Computed values

At the r2SCAN meta-GGA level, a Zn atom (bonded to 4 O; 2.40 Å from the defect) at interstitial H (charge -1; as a hydroxyl; nearest metals Zn at 2.4 Å, Zn at 2.4 Å, Zn at 2.5 Å, Zn at 2.5 Å and Ga at 2.6 Å) in InGaZnO4 in a low-density amorphous state at 4.75 g/cm³ (remark: not checked against measurements; a learned potential made the glass; it may ionize in a larger cell; metals trap two of the electrons, and in HSE06 such forms are almost never as stable as charge +1; without the cell's charged background, about 0.2 eV higher per unit of positive charge; with the core hole its sign may differ) shows an initial-state chemical shift of the Zn 1s binding energy from its mean in the defect-free film of 0.13 eV and a ΔEB(Zn 1s, initial state) with respect to the same site in the defect-free cell of -0.08 eV.

According to r2SCAN meta-GGA, a Zn atom (bonded to 4 O; 2.81 Å from the defect) at an O vacancy holding one H (charge +1; as H on metal; the missing O was bonded to 1 Ga and 2 Zn; nearest metals Ga at 1.9 Å, Zn at 2.0 Å, Zn at 2.6 Å, Zn at 2.8 Å and Zn at 2.9 Å) in amorphous gallium zinc oxide with an atomic Ga:Zn ratio of 1:5 (remark: not checked against measurements; a learned potential made the glass; includes a lasting rearrangement of the glass; without the cell's charged background, about 0.2 eV higher per unit of positive charge; with the core hole its sign may differ) has an initial-state chemical shift of the Zn 1s binding energy from its mean in the defect-free film of -0.41 eV and a ΔEB(Zn 1s, initial state) with respect to the same site in the defect-free cell of 0.25 eV.

According to r2SCAN meta-GGA, a Zn atom (bonded to 4 O; 3.57 Å from the defect) at an O vacancy holding one H (charge +1; as H on metal; the missing O was bonded to 3 In and 1 Zn; nearest metals Zn at 2.0 Å, In at 2.2 Å, In at 2.2 Å, In at 2.7 Å and Zn at 3.3 Å) in amorphous indium zinc oxide with an atomic In:Zn ratio of 1:1 (remark: not checked against measurements; a learned potential made the glass; without the cell's charged background, about 0.2 eV higher per unit of positive charge; with the core hole its sign may differ) has an initial-state chemical shift of the Zn 1s binding energy from its mean in the defect-free film of -0.03 eV and a ΔEB(Zn 1s, initial state) with respect to the same site in the defect-free cell of 0.01 eV.

According to r2SCAN meta-GGA, a Zn atom (bonded to 4 O; 3.12 Å from the defect) at an O vacancy (charge +2; the missing O was bonded to 1 Ga and 3 Zn; nearest metals Zn at 1.9 Å, Zn at 2.4 Å, Ga at 2.8 Å, Zn at 3.0 Å and Zn at 3.1 Å) in amorphous indium gallium zinc oxide with an atomic ratio of In:Ga:Zn = 1:3:6 (remark: not checked against measurements; a learned potential made the glass; without the cell's charged background, about 0.2 eV higher per unit of positive charge; with the core hole its sign may differ) has an initial-state chemical shift of the Zn 1s binding energy from its mean in the defect-free film of 0.56 eV and a ΔEB(Zn 1s, initial state) with respect to the same site in the defect-free cell of 0.53 eV.

According to r2SCAN meta-GGA, a Zn atom (bonded to 3 O; to 4 O without the defect; 2.94 Å from the defect) at interstitial H (charge -1; as a hydroxyl; nearest metals Ga at 2.4 Å, In at 2.7 Å, In at 2.9 Å, Zn at 2.9 Å and In at 3.1 Å) in amorphous indium gallium zinc oxide with an atomic ratio of In:Ga:Zn = 2:1:1 (remark: not checked against measurements; a learned potential made the glass; the structure isn't a minimum in HSE06; it may ionize in a larger cell; metals trap two of the electrons, and in HSE06 such forms are almost never as stable as charge +1; includes a lasting rearrangement of the glass; without the cell's charged background, about 0.2 eV higher per unit of positive charge; with the core hole its sign may differ) has an initial-state chemical shift of the Zn 1s binding energy from its mean in the defect-free film of 0.30 eV and a ΔEB(Zn 1s, initial state) with respect to the same site in the defect-free cell of 0.47 eV.

At the r2SCAN meta-GGA level, a Zn atom (bonded to 3 O; to 4 O without the defect; 3.43 Å from the defect) at interstitial H (charge -1; as a hydroxyl; nearest metals Zn at 2.4 Å, Ga at 2.5 Å, Zn at 2.6 Å, In at 2.8 Å and In at 3.0 Å) in amorphous indium gallium zinc oxide with an atomic ratio of In:Ga:Zn = 5:1:6 (remark: not checked against measurements; a learned potential made the glass; it may ionize in a larger cell; metals trap two of the electrons, and in HSE06 such forms are almost never as stable as charge +1; without the cell's charged background, about 0.2 eV higher per unit of positive charge; with the core hole its sign may differ) shows an initial-state chemical shift of the Zn 1s binding energy from its mean in the defect-free film of 0.71 eV and a ΔEB(Zn 1s, initial state) with respect to the same site in the defect-free cell of 0.51 eV.

According to r2SCAN meta-GGA, a Zn atom (bonded to 4 O; 3.22 Å from the defect) at interstitial H (charge -1; as H on metal; nearest metals In at 1.8 Å, Zn at 1.8 Å, In at 3.0 Å, Zn at 3.1 Å and Zn at 3.2 Å) in amorphous indium gallium zinc oxide with an atomic ratio of In:Ga:Zn = 2:1:2 (remark: not checked against measurements; a learned potential made the glass; usually not the lowest form at this charge; without the cell's charged background, about 0.2 eV higher per unit of positive charge; with the core hole its sign may differ) has an initial-state chemical shift of the Zn 1s binding energy from its mean in the defect-free film of 0.01 eV and a ΔEB(Zn 1s, initial state) with respect to the same site in the defect-free cell of 0.04 eV.

According to r2SCAN meta-GGA, a Zn atom (bonded to 4 O; 3.66 Å from the defect) at an O vacancy holding one H (charge +1; as H on metal; the missing O was bonded to 1 In, 1 Ga and 1 Zn; nearest metals Zn at 1.8 Å, In at 2.2 Å, Ga at 2.7 Å, Zn at 3.3 Å and Zn at 3.7 Å) in amorphous indium gallium zinc oxide with an atomic ratio of In:Ga:Zn = 1:3:2 (remark: not checked against measurements; a learned potential made the glass; without the cell's charged background, about 0.2 eV higher per unit of positive charge; with the core hole its sign may differ) has an initial-state chemical shift of the Zn 1s binding energy from its mean in the defect-free film of 0.44 eV and a ΔEB(Zn 1s, initial state) with respect to the same site in the defect-free cell of 0.03 eV.

At the r2SCAN meta-GGA level, a Zn atom (bonded to 4 O; 3.89 Å from the defect) (the lower in shift of 2 such) at an O vacancy holding one H (charge -1; as H on metal; the missing O was bonded to 1 In and 3 Zn; nearest metals Ga at 1.5 Å, In at 1.8 Å, Zn at 2.5 Å, Zn at 2.6 Å and Zn at 3.3 Å) in amorphous indium gallium zinc oxide with an atomic ratio of In:Ga:Zn = 1:1:4 (remark: not checked against measurements; a learned potential made the glass; metals trap two of the electrons, and in HSE06 such forms are almost never as stable as charge +1; without the cell's charged background, about 0.2 eV higher per unit of positive charge; with the core hole its sign may differ) shows an initial-state chemical shift of the Zn 1s binding energy from its mean in the defect-free film of -0.07 eV and a ΔEB(Zn 1s, initial state) with respect to the same site in the defect-free cell of 0.01 eV.

According to r2SCAN meta-GGA, a Zn atom (neighbours O at 1.91, 1.93, 1.95 and 1.97 Å; nearest metal Zn at 2.78 Å; 2.51 Å from the defect) at interstitial H (charge +1; as a hydroxyl; nearest metals Zn at 2.4 Å, Zn at 2.5 Å, Zn at 2.5 Å, Zn at 2.5 Å and In at 2.6 Å) in amorphous In-Zn oxide (In:Zn = 1:3) (remark: not checked against measurements; a learned potential made the glass; without the cell's charged background, about 0.2 eV higher per unit of positive charge; with the core hole its sign may differ) has an initial-state chemical shift of the Zn 1s binding energy from its mean in the defect-free film of 0.23 eV and a ΔEB(Zn 1s, initial state) with respect to the same site in the defect-free cell of 0.14 eV.

At the r2SCAN meta-GGA level, a Zn atom (bonded to 4 O; 3.86 Å from the defect) at an O vacancy holding two H (charge +2; as one H on metal and a hydroxyl; the missing O was bonded to 2 In and 2 Zn; nearest metals Zn at 1.9 Å, In at 2.0 Å, In at 2.3 Å, Zn at 3.0 Å and Zn at 3.5 Å) in amorphous In-Zn oxide (In:Zn = 1:2) (remark: not checked against measurements; a learned potential made the glass; without the cell's charged background, about 0.2 eV higher per unit of positive charge; with the core hole its sign may differ) shows an initial-state chemical shift of the Zn 1s binding energy from its mean in the defect-free film of 0.06 eV and a ΔEB(Zn 1s, initial state) with respect to the same site in the defect-free cell of 0.02 eV.